DFT results

Calculations on an O atom (bonded to 2 In, 1 Ga and 1 Zn; 3.07 Å from the defect) at an O vacancy holding two H (charge +2; as one H on metal and a hydroxyl; the missing O was bonded to 1 Ga and 3 Zn; nearest metals Zn at 1.8 Å, Zn at 1.9 Å, Zn at 2.7 Å, Ga at 3.1 Å and In at 3.4 Å) in amorphous InGaZnO4 with r2SCAN (remark: such values missed their lab check; a learned potential made the glass) yield a quadrupole coupling C_Q of ¹⁷O of -1.38 MHz and a field-gradient asymmetry η of 0.64.